When ordered CdS0.6Te0.4 (11-20) in #160 (thickness t = 6.4 Å) is calculated with hybrid DFT (HSE06), the conduction band minimum below the vacuum level is 3.68 eV.